First-principles data

When perovskite SmNiO3 (Pnma) is calculated with r2SCAN meta-GGA, the μ_Ni (excl. 4f moments) is 0.96 μB.